PBEsol run on PdP2 in C2/c, +1% biaxial strain in the (001) plane finished: maximum distance from Pd to its first-shell neighbors = 2.341 Å, relative change in the (001) interplanar spacing = -0.962 %
PBEsol run on PdPtSi2 in Pmn21, +2.4% uniaxial strain along [100] finished: maximum distance from Pd to its first-shell neighbors = 2.898 Å, average lateral strain = -0.907 %
PBEsol run on Pd2Mn in Pnma, +1% uniaxial strain along [001] finished: maximum distance from Pd to its first-shell neighbors = 2.778 Å, average lateral strain = -0.309 %
PBEsol run on Ni2PdCoGe4 in Pm, +1.5% uniaxial strain along [100] finished: maximum distance from Pd to its first-shell neighbors = 2.902 Å, average lateral strain = -0.626 %
PBEsol run on Al3InPd2 in Fmm2, -2% biaxial strain in the (100) plane finished: maximum distance from Pd to its first-shell neighbors = 2.765 Å, relative change in the (100) interplanar spacing = 2.592 %
PBE run on HfPdSi in Pnma, at 15 GPa finished: maximum distance from Pd to its first-shell neighbors = 3.049 Å, volumetric strain = -7.278 %
PBEsol run on PdPtSi in Amm2, +1.6% biaxial strain in the (001) plane finished: maximum distance from Pd to its first-shell neighbors = 2.868 Å, relative change in the (001) interplanar spacing = -2.092 %
PBEsol run on PdPtGeSi in Pmn21, +2% uniaxial strain along [001] finished: maximum distance from Pd to its first-shell neighbors = 3.054 Å, average lateral strain = -0.708 %
PBEsol run on MnP-type PdSi in Pnma, +2.4% biaxial strain in the (010) plane finished: maximum distance from Pd to its first-shell neighbors = 2.935 Å, relative change in the (010) interplanar spacing = -3.924 %
PBE run on In3Pd5 in Pbam, -1% biaxial strain in the (010) plane finished: maximum distance from Pd to its first-shell neighbors = 3.448 Å, relative change in the (010) interplanar spacing = 1.009 %
PBE run on PdPt3Fe4 in Cmmm finished: maximum distance from Pd to its first-shell neighbors = 2.723 Å
PBE run on PdBi in Cmc21, +0.5% biaxial strain in the (001) plane finished: maximum distance from Pd to its first-shell neighbors = 3.311 Å, relative change in the (001) interplanar spacing = -0.592 %